DFT results

crystal & symmetry & method & remark & result & expt. \\
\hline
C9H9ClN2O2 & P-1 & r2SCAN+rVV10 & - & nearest neighbours (C–H) 1.09 Å; nearest neighbours (C–O) 1.22 Å; nearest neighbours (C–N) 1.30 Å; nearest neighbours (C–C) 1.38 Å; nearest neighbours (C–Cl) 1.75 Å & - \\
1T-HfS2 & P-3m1 & r2SCAN+rVV10 shifted to the HSE06 gap & - & refractive index at 589 nm (across c) 3.23; refractive index at 589 nm (along c) 2.74 & refractive index = 2.49 \\
Ba6AsP2N & P21/c & r2SCAN+rVV10 & - & hydrostatic bulk modulus 33.2 GPa & - \\
Sm3GaC & Pm-3m & DFT (r2SCAN) & - & electrons per atom (filled shells, Sm 5d) 1.9; electrons per atom (filled shells, Ga 4s) 1.3; band centre from the Fermi level (filled shells, Ga 4s) -5.38 eV; electrons per atom (filled shells, Ga 4p) 2.6; band centre from the Fermi level (filled shells, Ga 4p) -0.88 eV; electrons per atom (filled shells, C 2p) 3.2 & - \\
MgScSe2 & P-3m1 & DFT (r2SCAN) & - & reflectance (450 nm) 15 %; reflectance (550 nm) 7 %; reflectance (633 nm) 8 %; reflectance (650 nm) 9 % & - \\
PrPd2Ge & Pnma & DFT (r2SCAN) & 4f levels left out & calculated band gap 0.0 eV & - \\
ErMnSi & Pnma & DFT (r2SCAN) & - & volume 19 Å³/atom & - \\
SrMgCu2Si2 & P-3m1 & DFT (r2SCAN) & - & colour CIELAB (L*) 67; colour CIELAB (a*) -2; colour CIELAB (b*) -9; colour CIELAB (C*) 9 & - \\
Sc3MgPt2 & P4/mmm & DFT (r2SCAN) & - & states at Fermi level with spin-orbit coupling 0.55 per eV per atom; cohesive energy with spin-orbit coupling 4.90 eV/atom & - \\
Ti2RuS4 & C2/m & DFT (r2SCAN) & - & quadrupole coupling size (Ru) 48.0 MHz; highest NQR line (Ru) 14.0 MHz & - \\
Ba2Au4GaSi3 & P-4m2 & DFT (r2SCAN) & - & volume 22 Å³/atom & - \\
C5H16Cl2MgO9P2 & P-1 & r2SCAN+rVV10 & - & nearest neighbours (H–O) 0.97 Å; nearest neighbours (H–C) 1.09 Å; nearest neighbours (C–O) 1.45 Å; nearest neighbours (P–O) 1.49 Å; nearest neighbours (C–Cl) 1.79 Å; nearest neighbours (Mg–O) 2.02 Å & - \\
LiSrEuPoO6 & Pc & DFT (r2SCAN) & - & energy above hull 48 meV/atom; cohesive energy 4.59 eV/atom; density 6.92 g/cm³; formation energy with spin-orbit coupling -2.050 eV/atom & - \\
AgCuPO4 & I-4 & DFT (r2SCAN) & - & elastic constant (C11) 198 GPa; elastic constant (C12) 90.8 GPa; elastic constant (C13) 57.4 GPa; elastic constant (C33) 52.5 GPa; elastic constant (C44) 24.5 GPa; elastic constant (C66) 39.0 GPa & - \\
Ba2InBi2 & P4/mbm & r2SCAN+rVV10 & - & states at the Fermi level per eV per atom of its element (Ba 5d) 0.41; states at the Fermi level per eV per atom of its element (In 5s) 0.079; states at the Fermi level per eV per atom of its element (In 5p) 0.50; states at the Fermi level per eV per atom of its element (Bi 6s) 0.036; states at the Fermi level per eV per atom of its element (Bi 6p) 0.23 & - \\
C20H16F8I4O4 & P-1 & hybrid DFT (HSE06) & - & calculated least direct gap 4.72 eV; calculated band gap with spin-orbit coupling 4.66 eV; calculated least direct gap with spin-orbit coupling 4.68 eV & - \\